Calculated properties

HSE06 gives Pt on Ti's site in rutile TiO2 in P42/mnm (charge +2, spin 1, about C1 symmetry, nucleus: Ti with 6 O at 1.81 to 2.14 Å, 2.14 Å from the atom with the most spin, mean of 2 alike) (remark: not checked against measurements) a nuclear quadrupole coupling constant C_Q of ⁴⁷Ti of -22.0 MHz and an electric field gradient asymmetry parameter of 0.77.